Computed values

Q: What does transition-state theory on r2SCAN+rVV10 (no better than guessing on published processes) give for the initial uptake of MoO2Br2 after the inhibitor (dimethylamino)trimethylsilane (100 Pa; a layer with a one-molecule gap in each cell wherever it stays) on clean Mo(110) vs. amorphous SiO2 with 4.1 OH/nm² (10 Pa precursor partial pressure) (remark: this method missed its lab check on sticking probabilities; first steps on ideal surfaces, not a film's selectivity; one patch of a glass that a learned potential made; the slab has a lower form; this approach missed its lab check on selectivity; uptake on Mo(110) may be too high)?
A: The log10 of the Mo(110)/SiO2 uptake rate ratio at 250 °C is 6.8.